Computed values

According to HSE12s, the (100) facet of HfPtPd2 intermetallic [I4/mmm, tetragonal] (thickness t = 5.9 Å) (remark: doubtful: it includes the strain energy of another functional's geometry) has a surface energy of 2.01 J/m2.

According to optB88-vdW, the (100) surface of Nb8Mn [I4/mmm] (9.7 Å film) (remark: doubtful: it includes the strain energy of another functional's geometry) has a surface energy of 2.58 J/m2.

According to r2SCAN+SOC, the (110) facet of Ta2NbRu intermetallic [Fm-3m, cubic] (thickness t = 13.5 Å) has a surface energy of 2.69 J/m2.

At the MACE-MPA-0 (machine-learned potential) level, the (0001) surface of rhombohedral Ni3Se2 [R32] (9.5 Å film) shows a surface energy of 1.01 J/m2.

At the DFT-r2SCAN level, the (10-10) facet of lanthanum gallium antimonide (La6GaSb2) [P-62m, hexagonal] (thickness t = 14.7 Å) shows a surface energy of 0.78 J/m2.

According to HSE12, the (010) facet of La3In2Ga2 intermetallic [C2/m, monoclinic] (thickness t = 8.3 Å) (remark: doubtful: it includes the strain energy of another functional's geometry) has a surface energy of 0.98 J/m2.

At the DFT-r2SCAN level, the (110) facet of B1 Nb1 O4 [F-43m, cubic] (thickness t = 13.4 Å) shows a surface energy of 1.71 J/m2.

According to DFT-r2SCAN, the (001) facet of HfZn2Ga2 intermetallic [Cmcm, orthorhombic] (thickness t = 7.7 Å) has a surface energy of 1.59 J/m2.

According to DFT-r2SCAN, the (010) facet of Pt3Cu2In intermetallic [Cmmm, orthorhombic] (thickness t = 18.1 Å) has a surface energy of 1.49 J/m2.

According to DFT (LDA), the (010) surface of InAl3P3As [Cm] (4.0 Å film) (remark: doubtful: it includes the strain energy of another functional's geometry) has a surface energy of 0.79 J/m2.

At the DFT-PBEsol level, the (100) facet of YTiNbIr2 intermetallic [I-4m2, tetragonal] (thickness t = 8.6 Å) shows a surface energy of 2.08 J/m2.

According to MACE-MPA-0 (machine-learned potential), the (11-20) surface of Nb4NiInC2 [P-6m2] (6.2 Å film) has a surface energy of 1.94 J/m2.

According to DFT-PBEsol, the (100) facet of Np [P4/nmm, tetragonal] (thickness t = 11.4 Å) has a surface energy of 2.21 J/m2.

According to DFT-PBEsol, the (110) surface of VTc [Pm-3m] (10.6 Å film) has a surface energy of 3.29 J/m2.

According to DFT-HSE06, the (110) facet of gold copper silicide (AuCuSi) [F-43m, cubic] (thickness t = 8.1 Å) (remark: doubtful: it includes the strain energy of another functional's geometry) has a surface energy of 0.84 J/m2.

At the rSCAN level, the (010) facet of aluminum oxide (Al2O3) [P21/c, monoclinic] (thickness t = 6.0 Å) (remark: doubtful: it includes the strain energy of another functional's geometry) shows a surface energy of 1.22 J/m2. In the lab, Al2O3 (phase not stated) shows a mean surface energy of 0.905 J/m² (polycrystal).

At the EAM (force field) level, the (100) surface of TiNi4Cu3 [I4/mmm] (5.5 Å film) shows a surface energy of 1.67 J/m2.

At the DFT-HSE06 level, the (001) surface of Zr2Ti2C3 [C2/m] (10.5 Å film) (remark: doubtful: it includes the strain energy of another functional's geometry) shows a surface energy of 2.22 J/m2.

At the DFT-PBEsol level, the (001) facet of LaNiCu2 intermetallic [P-1, triclinic] (thickness t = 18.0 Å) shows a surface energy of 1.33 J/m2.

According to DFT (LDA), the (11-20) surface of IrCo3Ni [R3m] (5.1 Å film) (remark: doubtful: it includes the strain energy of another functional's geometry) has a surface energy of 3.34 J/m2.

At the MACE-MPA-0 (machine-learned potential) level, the (010) facet of SrCa3Zn intermetallic [Cm, monoclinic] (thickness t = 8.2 Å) shows a surface energy of 0.45 J/m2.

At the OFR2 level, the (10-10) facet of ScNiAl intermetallic [P-62m, hexagonal] (thickness t = 17.7 Å) (remark: doubtful: it includes the strain energy of another functional's geometry) shows a surface energy of 1.92 J/m2.

At the DFT-PBEsol level, the (10-10) surface of Ti3AsSe3 [P63/m] (8.5 Å film) shows a surface energy of 1.11 J/m2.

According to DFT-r2SCAN, the (110) facet of CaLaYAg intermetallic [P4mm, tetragonal] (thickness t = 12.8 Å) has a surface energy of 0.71 J/m2.